Q: What does HSE06+SOC give for As4HgMgSn2 [I-4]?
A: The intrinsic carrier concentration at 300 K is 5.3e+14 cm^-3, the intrinsic carrier concentration at 600 K is 9.9e+16 cm^-3 and the intrinsic carrier concentration at 900 K is 7.9e+17 cm^-3.

Q: What does r²SCAN+SOC give for GaMgN [P4/nmm] (remark: The undoped crystal's own electrons and holes change the coefficient by 10 μV/K or more up to 10²¹ per cm³ at 300 K, up to 10²¹ at 600 K and up to 10²¹ at 900 K, and the second set's often at heavier doping and lower temperature too. Those values, of which some even have their sign reversed, hang on the overlap, and on giving electrons and holes the same relaxation time. r2SCAN can close a real gap)?
A: The intrinsic carrier concentration at 300 K is 4.8e+21 cm^-3, the intrinsic carrier concentration at 600 K is 4.8e+21 cm^-3 and the intrinsic carrier concentration at 900 K is 4.8e+21 cm^-3.

Q: What does HSE06+SOC give for ordered CdTe0.5Se0.5 [I-42d]?
A: The intrinsic carrier concentration at 900 K is 6.5e+15 cm^-3.

Task: estimate the HSE06+SOC result for AsGeTe3 [P-31m].
Answer: intrinsic carrier concentration at 300 K 2.4e+14 cm^-3, intrinsic carrier concentration at 600 K 1.4e+17 cm^-3 and intrinsic carrier concentration at 900 K 1.9e+18 cm^-3

Q: What does r²SCAN+SOC give for vacancy-ordered double perovskite Br6Cs2Pt [Fm-3m] (remark: The undoped crystal's own electrons and holes change the coefficient by 10 μV/K or more up to 10¹⁸ per cm³ at 900 K, and the second set's often at heavier doping and lower temperature too. Those values hang on the gap, and on giving electrons and holes the same relaxation time. r2SCAN usually makes a gap too narrow. HSE06 gives these bands a gap of 2.20 eV)?
A: The intrinsic carrier concentration at 900 K is 6.6e+16 cm^-3.

Task: estimate the HSE06+SOC result for CuPbY [P63mc].
Answer: intrinsic carrier concentration at 300 K 4e+20 cm^-3, intrinsic carrier concentration at 600 K 4.2e+20 cm^-3 and intrinsic carrier concentration at 900 K 4.6e+20 cm^-3

Q: What does HSE06+SOC give for AgGaHg2S4 [I-42m]?
A: The intrinsic carrier concentration at 900 K is 2.7e+16 cm^-3.

Q: What does HSE06+SOC give for Ta3S2 [Aem2]?
A: The intrinsic carrier concentration at 300 K is 2.6e+19 cm^-3, the intrinsic carrier concentration at 600 K is 7.7e+19 cm^-3 and the intrinsic carrier concentration at 900 K is 1.4e+20 cm^-3.